{"formula": "orthorhombic HfGaSi", "sg": "Cmcm", "xc": "r²SCAN", "remark": "metallic, and in good metals electrons carry most of the heat", "Pugh ratio (K/G)": 1.47, "longitudinal sound velocity vL [km/s]": 5.16, "sound velocity vT (shear mode) [km/s]": 3.08, "vm [km/s]": 3.41, "Debye temperature θD [K]": 396, "κph,min [W/(m·K)]": 0.96}
{"formula": "orthorhombic Ca3RhSi3", "sg": "Cmcm", "xc": "r²SCAN", "remark": "metallic, and in good metals electrons carry most of the heat", "Pugh ratio (K/G)": 1.58, "longitudinal sound velocity vL [km/s]": 6.26, "sound velocity vT (shear mode) [km/s]": 3.67, "vm [km/s]": 4.07, "Debye temperature θD [K]": 439, "κph,min [W/(m·K)]": 0.99}
{"formula": "orthorhombic Dy2SnS5", "sg": "Pbam", "xc": "r²SCAN", "Pugh ratio (K/G)": 1.75, "longitudinal sound velocity vL [km/s]": 5.01, "sound velocity vT (shear mode) [km/s]": 2.86, "vm [km/s]": 3.17, "Debye temperature θD [K]": 344, "κph,min [W/(m·K)]": 0.79}
{"formula": "monoclinic SnSe5", "sg": "C2/m", "xc": "r²SCAN+rVV10", "Pugh ratio (K/G)": 1.81, "longitudinal sound velocity vL [km/s]": 3.20, "sound velocity vT (shear mode) [km/s]": 1.80, "vm [km/s]": 2.00, "Debye temperature θD [K]": 203, "κph,min [W/(m·K)]": 0.44}
{"formula": "monoclinic CaMnB2O5", "sg": "P21/c", "xc": "r²SCAN+U", "Pugh ratio (K/G)": 2.34, "longitudinal sound velocity vL [km/s]": 7.04, "sound velocity vT (shear mode) [km/s]": 3.67, "vm [km/s]": 4.11, "Debye temperature θD [K]": 553, "κph,min [W/(m·K)]": 1.6}
{"formula": "hexagonal La3Ni13B2", "sg": "P6/mmm", "xc": "r²SCAN", "remark": "metallic, and in good metals electrons carry most of the heat", "Pugh ratio (K/G)": 2.21, "longitudinal sound velocity vL [km/s]": 5.38, "sound velocity vT (shear mode) [km/s]": 2.86, "vm [km/s]": 3.19, "Debye temperature θD [K]": 402, "κph,min [W/(m·K)]": 1.1}
{"formula": "6H-Ba3YRu2O9", "xc": "r²SCAN", "Pugh ratio (K/G)": 2.33, "longitudinal sound velocity vL [km/s]": 5.65, "sound velocity vT (shear mode) [km/s]": 2.95, "vm [km/s]": 3.30, "Debye temperature θD [K]": 402, "κph,min [W/(m·K)]": 1.1}
{"formula": "tetragonal BaAlSiF", "sg": "P4/nmm", "xc": "r²SCAN", "Pugh ratio (K/G)": 1.78, "longitudinal sound velocity vL [km/s]": 4.89, "sound velocity vT (shear mode) [km/s]": 2.77, "vm [km/s]": 3.08, "Debye temperature θD [K]": 328, "κph,min [W/(m·K)]": 0.74}